Computed values

crystal & symmetry & theory & remark & mean electron mass [electron masses] \\
\hline
Ba$_3$O$_9$Pb$_2$Zr & P$\bar{3}$m1 & PBEsol & - & 0.22 \\
HfO$_6$Sr$_2$Ti & I4/m & r2SCAN & doubtful & 0.82 \\